Calculated properties

At the PET-OMat-S (machine-learned potential) level, W3Ge2Si4 in Cm (remark: without LO-TO splitting) shows a highest optical phonon frequency at Γ of 398 cm⁻¹.